1. Ti3Nb2Al2 in R-3m, (0001) surface, 13.3 Å film: DFT-LDA workfunction 3.46 eV
2. (110) Nb5S2 surface in I4/mmm, no. 139, d_slab = 11.8 Å: BLYP workfunction 3.56 eV
3. TiMn2S6 in C2/m, no. 12, two-dimensional crystal, layer count 1: rVV10 workfunction 5.88 eV
4. (10-10) Ni3In surface in P63/mmc, no. 194, d_slab = 9.1 Å: BEEF-vdW workfunction 4.58 eV
5. (001) Pt8Te surface in I4/mmm, no. 139, d_slab = 7.9 Å: mBEEF workfunction 5.56 eV
6. (100) SrPtGe3 surface in I4mm, no. 107, d_slab = 6.7 Å: r2SCAN meta-GGA workfunction 3.92 eV
7. (11-20) ScPdGa surface in P-6m2, no. 187, d_slab = 10.9 Å: HSE06 hybrid DFT workfunction 4.35 eV
8. (110) ordered Mg0.8Zn0.2In surface in P4/mmm, no. 123, d_slab = 4.5 Å: DFT-LDA workfunction 4.18 eV